{"formula": "monoclinic FePd2Pt2", "sg": "Cm", "xc": "LDA", "remark": "doubtful: it includes the strain energy of another functional's geometry", "ΔH_mix relative to FePt4 (I4/m) and FePd4 (I4/m) [meV per atom]": -12.54}